First-principles data

DFT-r2SCAN gives rhombohedral W₉Re (space group R3̄m) a cell volume per atom of 16 Å3/atom.